Crystal  System  Theory  Remark  Result
indium cluster (n = 6) on a bare MgO(100) substrate  most stable configuration found, no reaction with the surface  HSE06+D3(BJ)//r²SCAN+rVV10  the same calculation in r2SCAN+rVV10 missed its lab check  E$_{b}$ = [n E$_{adatom}$/slab − E$_{cluster}$/slab − (n − 1) E$_{slab}$]/n 1.15 eV; cluster binding energy per atom with respect to atoms in vacuum (> 0 if bound) 2.08 eV; energy to split into supported clusters of 4 and 2 atoms 1.30 eV
clean α-Al$_{2}$O$_{3}$(0001) surface with an adsorbed Pd_3 cluster  most stable configuration found, no reaction with the surface  r²SCAN+rVV10  this method missed its lab check; the flat form isn't level  E$_{b}$ = [n E$_{adatom}$/slab − E$_{cluster}$/slab − (n − 1) E$_{slab}$]/n 0.69 eV; E$_{detach}$ (one atom to an isolated adatom) 1.37 eV; cluster binding energy per atom with respect to atoms in vacuum (> 0 if bound) 2.53 eV
4-atom Co nanocluster on adsorbate-free beta-Si$_{3}$N$_{4}$(0001)  most stable configuration found, no reaction with the surface  GGA-PBEsol  the same calculation in r2SCAN+rVV10 missed its lab check; the surface is metastable, as it has a lower form  E$_{b}$ = [n E$_{adatom}$/slab − E$_{cluster}$/slab − (n − 1) E$_{slab}$]/n 0.07 eV; E$_{detach}$ (one atom to an isolated adatom) -0.04 eV; E/atom above the bulk metal 0.63 eV; cluster binding energy per atom with respect to atoms in vacuum (> 0 if bound) 5.19 eV; energy to split into supported clusters of 2 and 2 atoms 0.31 eV
Sn_3 cluster on the clean Ta-terminated θ-TaN(0001) surface  most stable configuration found, no reaction with the surface  GGA-PBEsol  the same calculation in r2SCAN+rVV10 missed its lab check  E$_{b}$ = [n E$_{adatom}$/slab − E$_{cluster}$/slab − (n − 1) E$_{slab}$]/n 0.25 eV; E$_{detach}$ (one atom to an isolated adatom) 0.38 eV
monolayer MoS$_{2}$ with an adsorbed Bi_2 cluster  most stable configuration found, no reaction with the surface  rev-vdW-DF2  the same calculation in r2SCAN+rVV10 missed its lab check  E$_{b}$ = [n E$_{adatom}$/slab − E$_{cluster}$/slab − (n − 1) E$_{slab}$]/n 1.28 eV; E$_{detach}$ (one atom to an isolated adatom) 2.57 eV; cluster binding energy per atom with respect to atoms in vacuum (> 0 if bound) 1.70 eV
3-atom Pt cluster on TiN(111) terminated by a complete F layer at the positions of the next N layer  best structure found, including reacted configurations  GGA-PBEsol  the same calculation in r2SCAN+rVV10 missed its lab check; may include a change of the surface itself; it reacts with the surface, and a lower structure may well be missing; an idealized termination  E$_{b}$ = [n E$_{adatom}$/slab − E$_{cluster}$/slab − (n − 1) E$_{slab}$]/n 0.70 eV; E/atom above the bulk metal 1.95 eV
5-atom In cluster on Ru(0001), with a full layer of H in fcc hollows  most stable configuration found, no reaction with the surface  r²SCAN+rVV10  this method missed its lab check; a larger cell may hold a lower, longer shape  E$_{b}$ = [n E$_{adatom}$/slab − E$_{cluster}$/slab − (n − 1) E$_{slab}$]/n 0.07 eV; E$_{detach}$ (one atom to an isolated adatom) 0.11 eV; cluster binding energy per atom with respect to atoms in vacuum (> 0 if bound) 2.63 eV; energy to split into supported clusters of 3 and 2 atoms 0.16 eV
Co5 adsorbed on CH$_{3}$-terminated α-cristobalite SiO$_{2}$(101) (4.9 Si-CH$_{3}$/nm²)  most stable configuration found, no reaction with the surface  GGA-PBEsol  the same calculation in r2SCAN+rVV10 missed its lab check; may include a change of the surface itself; a lower flat form between the capping groups may have been missed; rests on an intact structure that is metastable against reacting with the surface; a cluster changed between flat and heaped in this method; the flat form isn't level  E$_{b}$ = [n E$_{adatom}$/slab − E$_{cluster}$/slab − (n − 1) E$_{slab}$]/n 2.60 eV; E$_{detach}$ (one atom to an isolated adatom) 3.40 eV; E/atom above the bulk metal 2.76 eV; cluster binding energy per atom with respect to atoms in vacuum (> 0 if bound) 3.06 eV; energy to split into supported clusters of 3 and 2 atoms 3.80 eV